We ran r2SCAN ΔSCF on r2SCAN+rVV10 geometries on a C atom (bonded to H, 2 C and Mg; one of 7 alike) of intact adsorbed MgCp2 on α-cristobalite SiO2(101) with 4.9 single silanols per nm² (coverage 0.61 per nm²) (remark: its lab check passed, but had no case like this; partly dissociated, with a bond stretched by over 18%) and found that its core-level C 1s binding energy (from the vacuum level of the adsorbate-free surface, calibrated to one measured line) is 289.49 eV.
We ran RPBE ΔSCF on r2SCAN+rVV10 geometries on a C atom (bonded to 3 H and N; one of 8 alike) of intact adsorbed Zr(NMe2)4 on Ir(111), with a quarter layer of O in fcc hollows (2×2) (coverage 0.98 per nm²) (remark: its lab check passed, but had no case like this) and found that its core-level C 1s binding energy (from the Fermi level, calibrated to one measured line) is 284.45 eV.
We ran PBEsol ΔSCF on r2SCAN+rVV10 geometries on a C atom (bonded to 3 H and C; one of 2 alike) of intact adsorbed tricarbonyl(2,3-dimethylbutadiene)ruthenium on uncovered (0001) face of ruthenium (at a coverage of 0.99/nm²) (remark: its lab check passed, but had no case like this; at best metastable, as a reacted form is lower; the hole is probably overscreened in this small cell; a charge-transfer final state, so the main line may lie higher) and found that its core-level C 1s binding energy (from the Fermi level, calibrated to one measured line) is 284.95 eV.
We ran HSE06 ΔSCF on r2SCAN+rVV10 geometries on a C atom (in C4H14N3Ti; bonded to 3 H and N; one of 4 alike) of the adsorbed product of the step N-Ti(NMe2)3* + NH3 → N-Ti(NH2)(NMe2)2* + HNMe2 (earlier: Ti(NMe2)4 binds at N-H and loses NMe2 as HNMe2) on (0001) surface of β-Si₃N₄ with NH₂ and NH coverages of 6.0 and 6.0 nm⁻² (at a coverage of 0.67/nm²) (remark: its lab check passed, but had no case like this; the product may have lower forms) and found that its core-level C 1s binding energy (from the vacuum level of the adsorbate-free surface, calibrated to one measured line) is 289.84 eV.
When a C atom (in C5H5N; bonded to H, N and C, and to Si of the surface) of reacted pyridine (inserted into a surface Si-Si bond) on F-terminated Si(100)-(2×1) (one F per dimer atom) (at a coverage of 0.85/nm²) is calculated with PBEsol ΔSCF on r2SCAN+rVV10 geometries (remark: other products may be lower), the core-level C 1s binding energy (from the vacuum level of the adsorbate-free surface, calibrated to one measured line) is 291.28 eV.
We ran PBEsol ΔSCF on r2SCAN+rVV10 geometries on a C atom (in C6H13S; bonded to 3 H and C) of reacted HexSH (split into C6H13S (on Mo) and H (on Mo)) on bare Mo(110) (coverage 0.89 per nm²) (remark: its lab check passed, but had no case like this; other products may be lower) and found that its core-level C 1s binding energy (from the Fermi level, calibrated to one measured line) is 284.64 eV.
We ran PBEsol ΔSCF on r2SCAN+rVV10 geometries on a C atom (in C5H9O2; bonded to 4 C) of reacted tBuCOOH (split into C5H9O2 (on Hf) and H (on O)) on amorphous HfO₂ with a surface OH density of 6.7 nm⁻² (at a coverage of 0.84/nm²) (remark: its lab check passed, but had no case like this; one small patch, and a learned potential made the glass; other products may be lower) and found that its core-level C 1s binding energy (from the vacuum level of the adsorbate-free surface, calibrated to one measured line) is 290.29 eV.
When a C atom (in C2H6AlO3; bonded to 2 H, O and Al) of the adsorbed product of the step O-AlMe2* + O3 → O-AlMe(CH2-OOOH)* (earlier: AlMe3 monomer binds at O-H and loses Me as CH4) on α-Al₂O₃ (0001) (hydroxylated, bridging OH: 15.3 nm⁻²) (at a coverage of 0.73/nm²) is calculated with HSE06 ΔSCF on r2SCAN+rVV10 geometries (remark: its lab check passed, but had no case like this; the product may have lower forms), the core-level C 1s binding energy (from the vacuum level of the adsorbate-free surface, calibrated to one measured line) is 288.91 eV.
When a C atom (bonded to 3 H and C) of gaseous 1-dimethylamino-2-propanol (Hdmap) (isolated molecule) is calculated with PBEsol ΔSCF on r2SCAN+rVV10 geometries, the core-level C 1s binding energy (from the vacuum level, calibrated to one measured line) is 290.49 eV and the core-level C 1s binding-energy shift (relative to C bonded to 4 H in gaseous CH4) is -0.35 eV.